Q: What does r2SCAN+rVV10 give for the Fm-3m sodium bromide (100)/P2$_{1}$3 zirconium oxysulfide (100) interface?
A: The ideal work of separation is 0.829 J/m^2, the shortest film–substrate distance is 2.39 Å and the interface dipole is -0.163 eV.

Q: What does r2SCAN+rVV10 give for Pmmm KAuO2(010) on F-43m InP(100)?
A: The ideal work of separation is 0.617 J/m^2, the shortest film–substrate distance is 2.31 Å and the interface dipole is -3.18 eV.

Task: estimate the r2SCAN+rVV10 result for P21/m TiS3(10-1) on P21/m HfSe3(001).
Answer: ideal work of separation 0.310 J/m^2, shortest film–substrate distance 3.39 Å and interface dipole 0.0755 eV

Task: estimate the HSE06 with spin–orbit coupling result for the Ge$_{0.9375}$Sn$_{0.0625}$/Si$_{0.71875}$Ge$_{0.28125}$ heterojunction, coherently strained to (001)-oriented Si$_{0.75}$Ge$_{0.25}$.
Answer: conduction band step from Ge$_{0.9375}$Sn$_{0.0625}$ to Si$_{0.71875}$Ge$_{0.28125}$ -0.280 eV, valence band step from Si$_{0.71875}$Ge$_{0.28125}$ to Ge$_{0.9375}$Sn$_{0.0625}$ 0.895 eV, computed band gap E$_{g}$ of Ge$_{0.9375}$Sn$_{0.0625}$ 0.401 eV and computed band gap E$_{g}$ of Si$_{0.71875}$Ge$_{0.28125}$ 1.02 eV

Task: estimate the r2SCAN with HSE06 band edges result for Hf3Si2 on BAs(001) (remark: this method failed a lab check: a barrier's change between two contacts on one III–V crystal; this method failed a lab check: a barrier's change between two nitrides or other such compounds on Si or Ge).
Answer: φ$_{Bn}$ 1.40 eV and φ$_{Bp}$ 0.361 eV

Q: What does r²SCAN give for V$_{2}$ReCo (Fm-3m, no. 225)?
A: The K$_{0}$ is 248 GPa.

Task: estimate the r2SCAN+rVV10 with HSE06 band edges result for the Pm-3m NdCd(110)/Fm-3m cadmium fluoride (110) interface (remark: this method failed a lab check: a barrier's change between two metals on one substrate; 4f levels left out).
Answer: φ$_{Bn}$ 0.208 eV and φ$_{Bp}$ 5.02 eV

Task: estimate the r2SCAN+rVV10 with HSE06 band edges result for Pnma SrSnO3(010) on Pm-3m BaZrO3(100).
Answer: valence band step from BaZrO$_{3}$ to SrSnO$_{3}$ -0.350 eV and conduction band step from BaZrO$_{3}$ to SrSnO$_{3}$ -1.46 eV

Task: estimate the r2SCAN+rVV10 with HSE06 band edges result for the Fm-3m calcium oxide (100)/Ia-3d YAG(110) interface.
Answer: valence band step from Y$_{3}$Al$_{5}$O$_{12}$ to CaO 1.11 eV and conduction band step from Y$_{3}$Al$_{5}$O$_{12}$ to CaO 0.177 eV

Q: What does r2SCAN+rVV10 give for the F-43m zinc sulfide (110)/P-4m2 InGaP$_{2}$(001) [zincblende (100)] interface?
A: The ideal work of separation is 0.551 J/m^2, the shortest film–substrate distance is 2.26 Å and the interface dipole is 0.598 eV.

Task: estimate the a dielectric-dependent hybrid with spin–orbit coupling result for the silver niobate/strontium stannate heterojunction, coherently strained to (001)-oriented GdScO$_{3}$ (remark: this method failed a lab check: barrier for electrons).
Answer: conduction band step from AgNbO$_{3}$ to SrSnO$_{3}$ 0.842 eV

Q: What does r2SCAN+rVV10 give for the P6$_{3}$/mmc ruthenium(0001)/P4/mcc niobium tetratelluride (100) interface?
A: The ideal work of separation is 1.72 J/m^2, the shortest film–substrate distance is 2.53 Å and the contact potential difference is 0.346 eV.

Task: estimate the r2SCAN+rVV10 result for a bilayer of BaPSe$_{3}$ (remark: this method failed a lab check: work of separation).
Answer: W$_{sep}$ 0.332 J/m^2

Task: estimate the r²SCAN result for Na$_{4}$Mg$_{3}$CdZn$_{4}$Al$_{4}$S$_{16}$ (I-4, no. 82).
Answer: total magnetic moment per atom 0.00 μB per atom

Task: estimate the r2SCAN+rVV10 result for the P-6m2 tungsten mononitride (0001)/Pnma bismuth trifluoride (100) interface (remark: this method failed a lab check: work of separation).
Answer: ideal work of separation 2.20 J/m^2

Task: estimate the r2SCAN+rVV10 result for the Fm-3m cadmium fluoride (111)/Fm-3m calcium fluoride (111) interface.
Answer: ideal work of separation 1.25 J/m^2, shortest film–substrate distance 2.32 Å and interface dipole 0.195 eV

Task: estimate the r²SCAN result for the (110) Lu$_{2}$Nb$_{4}$Ga$_{3}$C$_{3}$ surface (Cmcm, no. 63).
Answer: work function Φ 3.49 eV

Task: estimate the r²SCAN result for HfO(OH)2 (P21/c).
Answer: formation energy from the elements -2.38 eV per atom

Q: What does r2SCAN+rVV10 give for the Fm-3m tantalum nitride (100)/I4/mmm potassium uranate (001) interface?
A: The shortest film–substrate distance is 1.97 Å and the interface dipole is 1.05 eV.

Task: estimate the r²SCAN result for Nb$_{2}$SiS (Pmm2, no. 25).
Answer: K$_{0}$ 173 GPa

Task: estimate the r2SCAN+rVV10 result for the Fm-3m palladium(111)/Pm-3m ScPt$_{3}$(111) interface.
Answer: ideal work of separation 4.19 J/m^2, shortest film–substrate distance 2.75 Å and contact potential difference 0.350 eV

Q: What does r2SCAN+rVV10 with HSE06 band edges give for the R-3m bismuth(01-12)/Pnma bismuth trifluoride (100) interface (remark: this method failed a lab check: a barrier's change between two metals on one substrate)?
A: The φ$_{Bp}$ is 4.37 eV.

Q: What does r2SCAN+rVV10 give for a MoSSe/platinum disulfide heterobilayer?
A: The interlayer adhesion energy is 16.2 meV/Å², the interlayer spacing is 3.46 Å and the interface dipole is -0.0940 eV.

Q: What does r2SCAN+rVV10 give for the F-43m cadmium sulfide (110)/P-3m1 barium magnesium niobate (01-11) interface, lattice match 3?
A: The ideal work of separation is 0.584 J/m^2, the shortest film–substrate distance is 2.26 Å and the interface dipole is 1.21 eV.